First-principles data

Formula  Symmetry  Theory  Formation energy [eV per atom]
LaY7N8  Fm-3m  DFT-r2SCAN  -1.87
NbSbS2  R-3m  r2SCAN+rVV10  -0.87